When the reaction B(C2H5)3(g) + NH2* → NH(B(C2H5)2)* + C2H6(g) (exchange with a surface group; the two bonds swap partners) at a surface Ga atom on otherwise bare GaN(10-10) (a neighbouring N bears H, 1.32 nm² cell) is calculated with r2SCAN+rVV10, the interatomic distance of the newly created B-N bond in the reaction product is 1.41 Å.